Simulation summary

Compound & Symmetry & System & Theory & Remark & Result \\
\hline
rhodium tin boride (Rh$_{6}$Sn$_{5}$B$_{2}$) & P$\bar{6}$2m & r2SCAN-optimized geometry & r2SCAN + spin-orbit coupling + Boltzmann transport with a constant mean free path & not checked against measurements & transverse orbital magnetoresistance Δρ/ρ (averaged over three axes, with field times mean free path at 100 T nm) 3.3 %; transverse orbital magnetoresistance Δρ/ρ (averaged over three axes, with field times mean free path at 1000 T nm) 81 %; longitudinal orbital magnetoresistance Δρ/ρ (averaged over three axes, with field times mean free path at 100 T nm) 1.6 %; longitudinal orbital magnetoresistance Δρ/ρ (averaged over three axes, with field times mean free path at 1000 T nm) 18 % \\
reaction Al(EtCp)* → Al* + (EtCp)* on Al/Ir-terminated IrAl(110) & - & - & optB88-vdW//rev-vdW-DF2 & the same calculation in rev-vdW-DF2 missed its lab check; the saddle has no imaginary mode on a rigid slab & activation barrier from the adsorbed reactant 1.25 eV; energy of the transition state relative to the gas-phase reactant -2.27 eV \\